Simulation summary

Task: estimate the r2SCAN+U result for Rb₂CoAuO₄ (Amm2).
Answer: largest spin moment within a sphere 1.70 μB

Task: estimate the DFT (r2SCAN) result for BaCuP₂ (P2/m).
Answer: reflectance (450 nm) 32 %, reflectance (550 nm) 30 %, reflectance (633 nm) 32 % and reflectance (650 nm) 32 %

Task: estimate the DFT (r2SCAN) result for Hf2CrMn3 (R-3m).
Answer: magnetisation 0.44 T and spin polarisation at Fermi level 9 %

Task: estimate the DFT (r2SCAN) result for Zr₃RhIr₂ (Immm).
Answer: plasma frequency 4.26 eV, rms Fermi velocity 5.23 ×10⁵ m/s, resistivity times mean free path 15.1 ×10⁻¹⁶ Ω m², lowest plasma frequency 2.67 eV, highest plasma frequency 5.22 eV and resistivity times mean free path along best axis 9.54 ×10⁻¹⁶ Ω m²

Task: estimate the r2SCAN shifted to the HSE06 gap result for K2SrPbF8 (P2/m).
Answer: refractive index at long wavelengths 1.51, electronic permittivity 2.29, refractive index at 589 nm 1.53, birefringence at long wavelengths 0.033, birefringence at 589 nm 0.036 and Abbe number 39

Task: estimate the r2SCAN+U result for BaMn(CO3)2 (R-3).
Answer: electron density of states mass 1.1 m_e, effective density of conduction states at 300 K 2.8e+19 per cm³, distance to the next conduction band of its spin 0.22 eV, hole mass 2.8 m_e, hole density of states mass 5.5 m_e and effective density of valence states at 300 K 3.3e+20 per cm³

Q: What does hybrid DFT (HSE06) give for Ca₂BiTaO₆ (P2₁/m)?
A: The calculated least direct gap is 2.74 eV, the calculated band gap with spin-orbit coupling is 2.20 eV and the calculated least direct gap with spin-orbit coupling is 2.34 eV.

Q: What does DFT (r2SCAN) give for Ni4Pt4Cu (I4/mmm)?
A: The states at the Fermi level per eV per atom of its element (Ni 3d) is 1.11, the states at the Fermi level per eV per atom of its element (Pt 5d) is 0.73 and the states at the Fermi level per eV per atom of its element (Cu 3d) is 0.27.